Calculated properties

ωB97M-V/C-PCM//B3LYP-D4 predicts that B-N bond hydrolysis (aq) of the BN cluster model B(NH2)(OH)-NHB(NH2)2 (3 further explicit waters, in pure water, associative path) (remark: this method missed its lab check; in ωB97M-V/SMD it lies below a neighboring minimum, so is no barrier from that side) has a G(TS1) − G(separated reactants) for B–O formation at 25 °C of 77.6 kJ/mol and a Gibbs free energy of TS3 (H transfer) relative to the separated reactants at 25 °C of 42.8 kJ/mol. r2SCAN on r2SCAN+rVV10 geometries predicts that a surface O atom (bonded to 3 Mo, and to In of the adsorbate; 0.1 Å above the adsorbate-free surface's top heavy atom; one of 2 alike) beside the adsorbed product of the step InMe3 → InMe2* + Me* on Mo(110), with half a layer of O in threefold hollows (2×1) (coverage 0.89 per nm²) (remark: the product may have lower forms) has a ground-state Bader charge of O of -1.20 e, a Bader charge on O in the core-hole state, including the charge of the hole of -0.81 e and a highest minus lowest initial-state O 1s core-level shift (CLS) among like atoms of 0.10 eV. BEEF-vdW on rev-vdW-DF2 geometries gives an ordered monolayer of the sulfonic acid C6H6O3S (R-SO3H → RSO3* + ½ H2, R = phenyl) on clean Ru(0001) (4.54 molecules per nm², 2 per cell) (remark: this kind of calculation missed its lab check; such changes were mostly too negative) a work function shift relative to the uncoated surface of -2.83 eV. DD-PBE0 on HSE06 geometries gives O-site C in rutile SnO2 (charge +3, spin 1/2, about C1 symmetry, nucleus: O with 1 C at 1.38 Å and 2 Sn at 2.25 to 2.29 Å, 1.38 Å from the atom with the most spin) (remark: this charge is never the stable one; a lower, rearranged state exists) an isotropic ¹⁷O hyperfine constant A_iso of -3.91 MHz, an anisotropic ¹⁷O hyperfine coupling constant b (A∥ = a + 2b) of -8.42 MHz, an e²qQ/h for ¹⁷O of -7.78 MHz and a N↑ − N↓ in the atom's Voronoi cell of 0.048 electrons. r2SCAN+rVV10 gives one C atom on ML h-BN (freestanding, no defects) (at a site where it displaces an atom of the sheet) (remark: bonds of the sheet break open) a distance to the membrane center plane of 0.46 Å, a lateral dist. to defect center of 1.57 Å, a nearest-neighbor distance from guest C to sheet N of 1.35 Å and a nearest-neighbor distance from guest C to sheet B of 1.55 Å. collision-limit rate theory on ωB97M-V//ωB97X-D3(BJ) gives Nb(CH3O)3F2 + CH3OH → Nb(CH3O)4F + HF (gas-phase protonolysis) (remark: this method missed its lab check on rates; no saddle was found, and the real rate may be far lower; a second search found a slower path, over a saddle) an upper limit to log₁₀ k at 100 °C (high-pressure limit, k in cm³ molecule⁻¹ s⁻¹) of -14.4, an upper limit to log₁₀ k at 200 °C (high-pressure limit, k in cm³ molecule⁻¹ s⁻¹) of -13.5, an upper limit to log₁₀ k at 300 °C (high-pressure limit, k in cm³ molecule⁻¹ s⁻¹) of -12.9 and an upper limit to log₁₀ k at 400 °C (high-pressure limit, k in cm³ molecule⁻¹ s⁻¹) of -12.5. RPBE//r2SCAN+rVV10 predicts that the reaction O(surface) + Cl2(g) → 2 Cl(surface) + 1/2 O2(g) on initially bare monoclinic WO3(001), after replacing 3.7 O per nm² by 2 Cl each (1.08 nm² cell) (remark: not checked against measurements) has a mean energy change of the reaction on going from zero to this coverage of 0.87 eV. HSE06-D3(BJ) on r2SCAN+rVV10 geometries gives one Br atom on free-standing monolayer h-BN, four-atom hole around one N (that N and its three neighbours removed) (at its deepest site) (remark: bonds of the sheet break open) a net magnetic moment of 1 Bohr magnetons, a largest antiparallel local magnetic moment (magnitude, within the PAW sphere) of 0.55 Bohr magnetons, a largest magnitude among the atomic moments, PAW sphere of 0.63 Bohr magnetons and a theoretical zone-center energy gap in a periodic sheet of 68 atoms of 1.65 eV. r2SCAN meta-GGA predicts that Al on Y's site next to Si on Y's site in cubic Y2O3 (Ia-3) (charge +1, on the Y site with 6 O at 2.28 Å and the Y site with 6 O at 2.25 to 2.33 Å) (remark: such values missed their lab check, which had only other elements) has an initial-state Y 3d core-level binding energy shift relative to the pristine crystal for an atom 5.2 Å from the defect center of 0.63 eV and an initial-state Y 3d core-level binding energy shift relative to the pristine crystal for an atom 5.3 Å from the defect center of 0.15 eV. RPBE//r2SCAN+rVV10 gives the reaction Sn(tfac)3* + F* + Htfac(g) → Sn(tfac)4* + HF(g) (tfac = trifluoroacetylacetonate) at a top Sn atom (originally bonded to 6 F) on SnF4(001) (1.65 nm² cell) (remark: not checked against measurements; a state is an ion pair, not a neutral adsorbed molecule; a state may be metastable; crowded by its periodic images) a reaction energy of the ligand uptake step of 0.31 eV. r2SCAN on r2SCAN+rVV10 geometries predicts that an unsupported (110) slab of rutile TiO2 (space group P42/mnm) containing 6 cation layers (2×1 cell, bare, doped with 1 Ca for Ti and 1 O vacancy per 38 Å² cell, dopants in the second cation layer) (remark: not checked against measurements; includes a move of the O vacancy to the surface) has a solution energy (taking up rock-salt CaO and giving off rutile TiO2) of 1.519 eV per Ca and a vacuum-level step change ΔΔE_vac (doped minus undoped, dopant side minus opposite side) of -0.30 eV. r2SCAN+rVV10//rev-vdW-DF2 gives the elementary step SiCl4(ads) → SiCl3(ads) + Cl(ads) on CsCl-structured RuSi(110) terminated by both Ru and Si, at a trimethylenemethane precoverage of 2.1 nm⁻² (0.97 nm² cell, tmm: trimethylenemethane) (remark: the same calculation in rev-vdW-DF2 missed its lab check on clean surfaces' barriers; DFT didn't follow the whole path; the clean surface's value is doubtful) a change in transition-state energy from the clean surface, with both energies relative to the gas of 0.09 eV. PBEsol ΔSCF on r2SCAN geometries gives Ti on Hf's site next to Y on Hf's site in HfSiO4 (I41/amd) (charge -1, atom: Ti with 8 O at 1.98 to 2.37 Å, part of the defect) (remark: such values missed their lab check, which had only other elements) a Ti 2p binding energy minus that of titanium substituting for hafnium in charge state 0 of -0.31 eV. r2SCAN+rVV10 gives the reaction Si-C + HBr → Si-Br + H-C of one molecule with one Si-C bond in CH2-bridged OSG (SiCOH) with CH2 at 25% of the bridging sites (modeled as Si32C16O48H32) (at one 1.87 Å bond picked for a low transition state, with the attacked Si bonded to 2 O and 2 C, and the leaving C to 2 H and 2 Si at angles of 109°, 110° and 111° to the bond, in the product) (remark: the glass is a bond-switching model) a q_Bader(attacked Si) of 3.00 e, a q_Bader(leaving C) of -0.73 e, a net atomic charge of the molecule's Br from Bader analysis of -0.71 e and a QTAIM charge of the transferred H atom of 0.03 e. RPBE on rescaled r2SCAN geometries gives an extra Ar atom in amorphous TiSi (in one cell, at the highest saddle of the easiest endless path, with nearby atoms Ti 2.34, Ti 2.40, Ti 2.45, Si 2.68 Å away, without zero-point energy) (remark: not checked against measurements; the chain of hops may not join up in DFT; for H in metallic glasses such barriers are mostly above the measured ones; a learned potential made the glass) an activation energy of permeation per atom, from Ar gas of 7.05 eV. PBEsol on HSE06 geometries predicts that interstitial C neighboring Si-site Mg in 4H-SiC (4H polytype, charge -1, spin 1/2, on the quasi-cubic site of Si, about Cs symmetry, nucleus: C with 3 Si at 1.82 Å and 1 Mg at 2.05 Å, 2.95 Å from the atom with the most spin, mean of 2 alike) has an isotropic HFCC for ¹³C of 7.74 MHz, an axial component b of the carbon-13 hyperfine tensor (A∥ = a + 2b) of 1.47 MHz and a N↑ − N↓ in the atom's Voronoi cell of 0.013 electrons.